First-principles data

* CH$_2$CHCH$_2$ adsorbed on Si-terminated IrSi(011) (axes b < a < c): rev-vdW-DF2 net Bader charge on the adsorbate -1.23 e, work function change on adsorption (one adsorbate per 1.57 nm²) -0.23 eV, highest harmonic wavenumber of the adsorbate 3004 cm-1
* SiCl$_2$ adsorbed on silicon (100)-(2×1) terminated with one H per dimer atom, molecularly adsorbed at 0.85 per nm²: rev-vdW-DF2//r²SCAN+rVV10 (remark: not checked against measurements; at best metastable, as a reacted form is lower in r2SCAN+rVV10) adsorption energy (negative if bound) -0.55 eV
* antiparallel bilayer of GaSe in AbbA AccA stacking, stacking order: bottom → top, anions: uppercase: HSE06-D3(BJ) on r²SCAN+rVV10 geometries (remark: not checked against measurements; sensitive to the layer spacing, which this method didn't relax) energy relative to AbbA BaaB stacking 101.89 meV per unit cell
* the gas-phase dissociative ionization e⁻ + CuF(NH2) → Cu(NH2)⁺ + F + 2 e⁻: CCSD(T)//ωB97X-D3(BJ) (remark: not checked against measurements) thermochemical threshold energy at 0 K 12.11 eV